We ran r2SCAN on the (114) surface of Ba2Rh2Sn [Immm] and found that its work function φ is 2.18 eV.
We ran r2SCAN on a (20-21)-oriented surface of hexagonal WRu3 [P63/mmc, #194] and found that its work function φ is 4.83 eV.
When a (11-21)-oriented surface of hexagonal WGe2 [P6222, #180] is calculated with r2SCAN, the work function φ is 4.48 eV.
We ran r2SCAN on a (110)-oriented surface of monoclinic Ti3Pd7 [C2/m, #12] and found that its work function φ is 4.48 eV.